Within r²SCAN, the complex formed by a carbon antisite on the silicon site and a vanadium substitutional on silicon in 4H-SiC in P6_3mc (4H polytype, charge +1, Cs symmetry, local vibrational mode: the 2nd highest of 6 found about its light atoms, mostly of atoms other than the defect's C, in a phonon gap) (remark: the defect has a further local mode, which wasn't calculated) is found to have a fractional contribution to the mode kinetic energy from one C neighbor 1.66 Å from the defect's C of 0.32, a fraction of the mode's kinetic energy on one C atom 1.67 Å from the defect C (larger fraction of 2 such atoms) of 0.21, a kinetic energy distribution (KED) fraction for the C atom in the defect of 0.10, a kinetic energy fraction of the mode localized on a C atom near the defect of 0.03 and a kinetic energy distribution (KED) fraction of the mode for C at 1.67 Å from the defect C (lower-share atom of 2) of 0.02. Sc on Hf's site next to interstitial H in HfO2 in Pca21 (charge 0, C1 symmetry, local vibrational mode: the highest of 3, mainly a stretch of O-H) was studied in r²SCAN, where its kinetic energy distribution (KED) fraction for the H atom in the defect equals 0.94 and its squared amplitude of the normalised mass-weighted eigenvector on one O atom at a distance of 0.97 Å from the defect H equals 0.06. Within r²SCAN, P on In's site next to P on In's site in zinc-blende InP in F-43m (charge -2, C1 symmetry, local vibrational mode: the highest of 10 found about its light atoms, shared by the defect's P and P) (remark: further local modes may be missing) is found to have a proportion of the vibrational mode's kinetic energy carried by one atom of the defect's phosphorus pair of 0.52, a fractional contribution to the mode's kinetic energy from the defect's other phosphorus atom of 0.34, a fractional contribution to the mode kinetic energy from one P neighbor 2.17 Å from the defect's P of 0.12 and a vibration angle from a ⟨111⟩ direction for one of the two defect P atoms of 15 °. Mn on Ga's site next to interstitial N in wurtzite GaN in P63mc (charge -1, Cs symmetry, local vibrational mode: the 2nd highest of 3) was studied in r²SCAN (remark: may lie within the host's longitudinal optical band), where its fractional contribution to the kinetic energy of the mode from one nitrogen atom located 1.43 Å from the defect nitrogen equals 0.37, its kinetic energy distribution (KED) fraction for the N atom in the defect equals 0.36, its kinetic energy fraction of the mode localized on a N atom near the defect equals 0.07 and its polar angle θ of the displacement relative to c (defect N) equals 72 °.